DFT results

## R-3m TlBiS2 (01-12) on a P4/nmm ThOSe (001) substrate
r2SCAN+rVV10 with HSE06 band edges results
remark: this method missed its lab check
barrier height for electrons going from the substrate to the film: -0.35 eV